First-principles data

## orthorhombic CdLaLiAs₂ in Pmmm, No. 47, fixed LiLaCdP₂ cell
GGA-PBEsol results
compression modulus: 98 GPa

## trigonal NbSrSbS₆ in P312, No. 149, [0001] axis strained uniaxially by -1.5%
DFT-LDA results
cell volume per atom: 23.9 Å^3/atom

## ZrO2 in P42/nmc, -1.5% biaxial strain in the (100) plane
RPBE results
remark: doubtful
hole effective mass (harmonic mean over directions): 1.525 m0

## orthorhombic Sn₂Au₃Pd₃ in Pmm2, No. 25
r²SCAN results
cell volume per atom: 17.4 Å^3/atom

## LiSbS2 in R-3m
RPBE results
remark: doubtful: it includes the strain energy of another functional's geometry
ΔEf: -0.58 eV atom⁻¹

## zinc-blende ZnS in F-43m
r²SCAN results
remark: doubtful: it includes the strain energy of another functional's geometry
energy per atom referenced to the R3m structure: -1.63 meV per atom

## InAl3Sb2As2 in Amm2
PBE+D4 results
calculated bandgap energy: 0.36 eV

## NaLiSe in F-43m, -1.5% biaxial strain in the (001) plane
GGA-PBE results
conduction-band effective mass: 0.26 m0